DFT results

According to PET-OMat-S (machine-learned potential), CuAu-I-type GaSb0.5As0.5 ((100) plane strained biaxially by +1.6%, remaining dimensions unchanged) has an E_strained − E_unstrained of 5.131 meV atom⁻¹ and an average in-plane stress (tensile positive) of 1.829 GPa.

According to GGA-PBEsol, trigonal HgCdSTe (space group No. 156) ((0001) biaxial strain, ε = -2%) has an E_strained − E_unstrained of 6.129 meV atom⁻¹ and an average in-plane stress (tensile positive) of -1.608 GPa.

At the MACE-MPA-0 (machine-learned potential) level, Li3PO4 (space group Pnma) (-3% biaxial strain in the (001) plane, other dimensions held) shows an E_strained − E_unstrained of 11.13 meV atom⁻¹ and an average in-plane stress (tensile positive) of -6.237 GPa.

At the GFN1-xTB (tight binding) level, tetragonal C3Si (space group No. 115) ((001) biaxial strain, ε = -2%) shows an E_strained − E_unstrained of 11.58 meV atom⁻¹ and an average in-plane stress (tensile positive) of -11.65 GPa.

At the rigid-ion Morse (force field) level, tetragonal SnTiSr2O6 (space group No. 87) (+0.8% uniaxial deformation along [001]) (remark: doubtful) shows an E_strained − E_unstrained of 0.496 meV atom⁻¹ and a uniaxial stress σ (positive in tension) of 1.502 GPa.

According to GGA-PBE, trigonal LuYLa2O6 (space group No. 156) ((0001) biaxial strain, ε = -1.5%) has an E_strained − E_unstrained of 5.645 meV atom⁻¹ and an average in-plane stress (tensile positive) of -4.049 GPa.

At the SevenNet-0 (machine-learned potential) level, orthorhombic SnGeSi2O8 (space group No. 47) (shear strain of +0.75% between the [100] and [001] directions) shows an E_strained − E_unstrained of 0.165 meV atom⁻¹ and a shear stress of 0.735 GPa.

At the GFN1-xTB (tight binding) level, trigonal ordered Si0.5Ge0.5 (space group No. 156) ((0001) plane strained biaxially by +3%, remaining dimensions unchanged) shows an E_strained − E_unstrained of 21.64 meV atom⁻¹ and an average in-plane stress (tensile positive) of 4.534 GPa.